According to transition-state theory on rev-vdW-DF2//r2SCAN+rVV10 (no better than guessing on published processes), the initial uptake of HfCl4 after the inhibitor butylamine (100 Pa; a full layer wherever it stays) on clean (0001) surface of ruthenium in comparison with amorphous HfO$_{2}$ bearing 6.7 OH per square nanometer (precursor at 10 Pa) (remark: this method missed its lab check on sticking probabilities; first steps on ideal surfaces, not a film's selectivity; one patch of a glass that a learned potential made; this approach missed its lab check on selectivity; uptake on Ru(0001) may be too high) has a log10 of the uptake rate on Ru(0001) over that on HfO2 (150 °C) of 0.0.